Calculated properties

PET-OMAD-S (machine-learned potential) run on ZnGeN2 (zinc germanium nitride) (space group R3m, rhombohedral), +0.8% biaxial strain in the (0001) plane finished: strain energy = 1.548 meV atom⁻¹, mean in-plane normal stress in the tension-positive convention = 2.700 GPa
PBE run on ordered Cd0.2Hg0.8S (space group I-4m2, tetragonal), +4.5% uniaxial strain along [110] finished: strain energy = 4.252 meV atom⁻¹, uniaxial stress (+ tensile, − compressive) = 1.224 GPa
AM05 run on MoS2, sheet, +1.6% biaxial strain in its plane finished: strain energy = 7.441 meV atom⁻¹, mean in-plane 2D stress (positive = tensile) = 2.568 N/m
LDA run on GeTi3O8 (space group R3m, rhombohedral), +3.6% biaxial strain in the (0001) plane finished: strain energy = 22.28 meV atom⁻¹, mean in-plane normal stress in the tension-positive convention = 4.502 GPa
PET-MAD-S 1.6 (machine-learned potential) run on PtPdAu2 (space group P2/m, monoclinic), +1.5% uniaxial strain along [100], other dimensions held finished: strain energy = 2.187 meV atom⁻¹, uniaxial stress (+ tensile, − compressive) = 2.867 GPa
MACE-MPA-0 (machine-learned potential) run on CdZrO3 (cadmium zirconate) (space group R3c, rhombohedral), +1.5% uniaxial strain along [1-100] finished: strain energy = 1.590 meV atom⁻¹, uniaxial stress (+ tensile, − compressive) = 2.526 GPa
PBE run on LaNbO4 (space group I41/a), +2% biaxial strain in the (001) plane finished: strain energy = 7.203 meV atom⁻¹, mean in-plane normal stress in the tension-positive convention = 4.060 GPa
PET-MAD-S 1.6 (machine-learned potential) run on Cu12AlZnBi2 (space group P-6m2), -1.6% uniaxial strain along [11-20] finished: strain energy = 0.821 meV atom⁻¹, uniaxial stress (+ tensile, − compressive) = -1.220 GPa
SevenNet-l3i5 (machine-learned potential) run on Mo6CoAg (space group Pm-3, cubic), +1.6% biaxial strain in the (001) plane, other dimensions held finished: strain energy = 11.33 meV atom⁻¹, mean in-plane normal stress in the tension-positive convention = 7.075 GPa
PET-MAD-S 1.6 (machine-learned potential) run on stannite Cu2HgSnSe4 (space group I-42m), +3% shear strain between [100] and [001] finished: strain energy = 1.698 meV atom⁻¹, shear stress τ = 0.767 GPa
PBEsol run on ordered Mg0.5Zn0.5WO4 (space group P2, monoclinic), +2.4% uniaxial strain along [001] finished: strain energy = 3.904 meV atom⁻¹, uniaxial stress (+ tensile, − compressive) = 4.985 GPa
MACE-MPA-0 (machine-learned potential) run on MnCuCd2 (space group P4/mmm), +1.2% biaxial strain in the (001) plane finished: strain energy = 0.826 meV atom⁻¹, mean in-plane normal stress in the tension-positive convention = 0.637 GPa